Simulation summary

formula	case	method	remark	result
amorphous InGaZnO4 quenched at 3 K/ps	In atom (bonded to 4 O; to 5 O without the defect; 2.56 Å from the defect) at an O vacancy (charge 0; the missing O was bonded to 1 In, 1 Ga and 2 Zn; nearest metals Ga at 1.7 Å, Zn at 1.7 Å, In at 2.6 Å, Zn at 2.8 Å and Ga at 3.7 Å)	HSE06 on r2SCAN geometries	such values missed their lab check, which had only other elements; a learned potential made the glass	QCC C_Q for In-115 -285 MHz
amorphous In-Zn oxide (In:Zn = 2:1)	In atom (bonded to 5 O; 3.04 Å from the defect) at interstitial H (charge +1; as a hydroxyl; nearest metals In at 2.6 Å, In at 2.6 Å, Zn at 2.7 Å, Zn at 2.8 Å and Zn at 3.0 Å)	HSE06 on r2SCAN geometries	such values missed their lab check, which had only other elements; a learned potential made the glass; includes a lasting rearrangement of the glass	QCC C_Q for In-115 -420 MHz
In-Ga-Zn oxide (amorphous, 4:2:3 metal atomic ratio)	In atom (bonded to 5 O at 2.09 to 2.25 Å), undefected host, quenched structure no. 6	r2SCAN	such values missed their lab check, which had only other elements; a learned potential made the glass	QCC C_Q for In-115 -170 MHz; η (EFG) 0.62
In-Ga-Zn oxide (amorphous, 3:1:2 metal atomic ratio)	In atom (with a share of the trapped electrons; neighbours O at 2.15, 2.27, 2.29 and 2.35 Å; nearest metal Zn at 2.70 Å; 1.93 Å from the defect) at an O vacancy (charge 0; the missing O was bonded to 3 In and 1 Zn; nearest metals Zn at 1.6 Å, In at 1.9 Å, In at 2.5 Å, In at 2.9 Å and In at 3.1 Å)	LAK on r2SCAN geometries	such values missed their lab check, which had only other elements; a learned potential made the glass; it may ionize in a larger cell	QCC C_Q for In-115 -234 MHz; η (EFG) 0.40
amorphous In-Zn oxide (In:Zn = 1:1)	In atom (bonded to 6 O; 2.69 Å from the defect) at interstitial H (charge -1; as a hydroxyl; nearest metals Zn at 2.0 Å, In at 2.4 Å, In at 2.7 Å, In at 2.7 Å and In at 3.0 Å)	HSE06 on r2SCAN geometries	such values missed their lab check, which had only other elements; a learned potential made the glass; metals trap two of the electrons, and in HSE06 such forms are almost never as stable as charge +1	QCC C_Q for In-115 -196 MHz
amorphous In-Ga-O with In:Ga = 3:1	In atom (bonded to 5 O and 1 H; to 6 O without the defect; 2.06 Å from the defect) at an O vacancy holding one H (charge +1; as H on metal; the missing O was bonded to 1 In and 2 Ga; nearest metals Ga at 1.8 Å, Ga at 2.2 Å, In at 2.3 Å, In at 3.2 Å and Ga at 3.2 Å)	r2SCAN	such values missed their lab check, which had only other elements; a learned potential made the glass	QCC C_Q for In-115 195 MHz; η (EFG) 0.67
amorphous In2O3	In atom (bonded to 4 O; to 6 O without the defect; 3.09 Å from the defect) at an O vacancy holding two H (charge 0; as two H on metals; the missing O was bonded to 4 In; nearest metals In at 1.8 Å, In at 2.4 Å, In at 2.5 Å, In at 3.1 Å and In at 3.7 Å)	r2SCAN	such values missed their lab check, which had only other elements; a learned potential made the glass	QCC C_Q for In-115 224 MHz; η (EFG) 0.62
In-Ga-Zn oxide (amorphous, 3:1:1 metal atomic ratio)	In atom (bonded to 5 O at 2.08 to 2.25 Å), undefected host, quenched structure no. 4	r2SCAN with semicore states	such values missed their lab check, which had only other elements; a learned potential made the glass	QCC C_Q for In-115 336 MHz